Formula & Space group & Case & Method & Theoretical band-gap energy [eV] \\
\hline
B2 Ca1 Ga2 O7 & No. 155 & at 2 GPa & r²SCAN & 4.64 \\
NbNi3 & Pmmn & - & GGA-PBEsol & 0.00 \\